Simulation summary

DFT-PBEsol gives magnesium zinc oxide (MgZn₄O₅) (Imm2) (-1.2% axial strain in the [010] direction) an energy relative to the unstrained cell of 0.647 meV/atom and a uniaxial stress, positive in tension of -1.369 GPa.
DFT-PBEsol gives strontium lead titanium oxide (SrPbTi₂O₆) (Fm-3m) (remark: doubtful) a hole mass (harmonic mean over directions) of 1.361 m_e.
DFT-PBEsol predicts that Mg₂Cd₂O₃S (P4/mmm) has an energy of formation of -1.46 eV/atom.
PBE+D3(BJ) predicts that Pb₂CGe (P6₃mc) has an energy of formation of 1.05 eV/atom.